First-principles data

Crystal  Symmetry  Case  Functional  Result
CaLa2Zn  P4/mmm  +1.6% biaxial strain in the (100) plane  HSE06 hybrid DFT  lowest ω_opt(Γ) (< 0 if imaginary) 76.16 1/cm
MgAg2SnTe4  I-4  -  WC  lowest ω_opt(Γ) (< 0 if imaginary) 24.55 1/cm
monoclinic Ca2N2F  C2/c, #15  +1% biaxial strain in the (001) plane  DFT (PBEsol)  lowest ω_opt(Γ) (< 0 if imaginary) 138.3 1/cm
monoclinic Sn2Pb2STe2Se  Pm, #6  -  rev-vdW-DF2  lowest ω_opt(Γ) (< 0 if imaginary) 16.58 1/cm
trigonal Be2Cd4SeTe5  P3m1, #156  -  DFT (PBEsol)  lowest ω_opt(Γ) (< 0 if imaginary) 17.42 1/cm; direction-averaged lattice contribution to the thermal conductivity at 300 K 3.257 W m⁻¹ K⁻¹; lattice thermal conductivity (κ_xx + κ_yy + κ_zz)/3 at 300 K with one isotope per element 3.330 W m⁻¹ K⁻¹
tetragonal Lu6Pb3O2  I4/mmm, #139  -  DFT-LDA  lowest ω_opt(Γ) (< 0 if imaginary) 36.14 1/cm
trigonal MgZrTeO6  P312, #149  +2% biaxial strain in the (11-20) plane  HSE06 hybrid DFT  lowest ω_opt(Γ) (< 0 if imaginary) 68.86 1/cm
monoclinic In2Al3As4Sb  Cm, #8  -  DFT (PBEsol)  lowest ω_opt(Γ) (< 0 if imaginary) 48.06 1/cm
tetragonal Au2Ag2SnSb  I4mm, #107  -  DFT (PBEsol)  lowest ω_opt(Γ) (< 0 if imaginary) 41.66 1/cm
tetragonal Hg4SSeTe2  P-42m, #111  -  PET-MAD-S 1.6 (machine-learned potential)  lowest ω_opt(Γ) (< 0 if imaginary) 22.24 1/cm
tetragonal BaMgAgGe2  I-4m2, #119  -  PET-OMAD-S (machine-learned potential)  lowest ω_opt(Γ) (< 0 if imaginary) 58.01 1/cm
trigonal TiPtSe4  P-3m1, #164  -  optB88-vdW  lowest ω_opt(Γ) (< 0 if imaginary) 21.61 1/cm